Simulation summary

compound; case; method; remark; result
aminated (001) surface of monoclinic HfO2 with 3.8 bridging NH2 and 3.8 bridging OH groups per nm²; "O atom (in CHO2; bonded to C, and to Hf of the surface) of reacted HCOOH (split into CHO2 (on Hf) and H (on N)), coverage 0.95 × 10¹⁴ cm⁻²"; PBEsol ΔSCF on r²SCAN+rVV10 geometries; "its lab check passed, but had no case like this; the surface is metastable, as it has a lower form; other products may be lower"; "binding energy Eb of the oxygen 1s level with respect to the vacuum level of the surface without adsorbates (calibrated to one measured line) 537.08 eV; O 1s core-level shift with respect to the substrate line 2.26 eV"
α-cristobalite-type SiO2(101) with a surface OCH3 concentration of 4.9 × 10¹⁸ m⁻²; "surface O atom (bonded to H and Si; donating an H bond to O; 1.2 Å below the adsorbate-free surface's top heavy atom) beside reacted H2O (split into CH4O (with CH3 from the slab, with no bond to the surface) and H (on O)), coverage 0.61 × 10¹⁴ cm⁻²"; r²SCAN ΔSCF on r²SCAN+rVV10 geometries; "its lab check passed, but had no case like this; other products may be lower"; "binding energy Eb of the oxygen 1s level with respect to the vacuum level of the surface without adsorbates (calibrated to one measured line) 536.62 eV; O 1s core-level shift with respect to the substrate line -0.23 eV; ΔBE_initial(O 1s) vs. substrate peak -0.59 eV; final-state contribution to the O 1s core-level shift relative to the substrate peak 0.36 eV"